Nb6AgHg3 [Amm2] by optB88-vdW (remark: doubtful: it includes the strain energy of another functional's geometry) => formation energy 0.1 eV per atom
KCaBr3 [R-3, No. 148] by r2SCAN => formation energy -2.3 eV per atom
ZrP2O6F2 [P-3m1] by rVV10 => formation energy -2.8 eV per atom
Y2Nb3C4 [C2/m, No. 12] by r2SCAN => formation energy -0.7 eV per atom
ScIn2AlGaN5 [Cm] by RPA@r2SCAN => formation energy -0.7 eV per atom
HfVO4 [I41md] by r2SCAN => formation energy -3.2 eV per atom
Ba3SrCu4O6 [P1, No. 1] by MACE-MPA-0+D3(BJ) (machine-learned potential) => formation energy -1.8 eV per atom
InSeO3F [P21/m, No. 11] by LDA (remark: doubtful: it includes the strain energy of another functional's geometry) => formation energy -1.5 eV per atom
La8P4S3 [C2/m, No. 12] by PBEsol => formation energy -1.8 eV per atom
ZrTa2C3 [I4/mmm, No. 139] by PBEsol => formation energy -0.8 eV per atom
Nb2RuAl3 [P63/mmc, No. 194] by HSE06 (remark: doubtful: it includes the strain energy of another functional's geometry) => formation energy -0.6 eV per atom
MgNi5AsP [C2/c] by HSE06 => formation energy -0.4 eV per atom